First-principles data

Compound & Space group & Theory & Calculated energy band gap [eV] & observed \\
\hline
Ga3AlAs4 & P-4m2 & HSE06@PBE & 1.57 & Ga0.75Al0.25As (alloy, F-43m): band gap = 1.81 eV (film, 300 K, direct, reflectivity) \\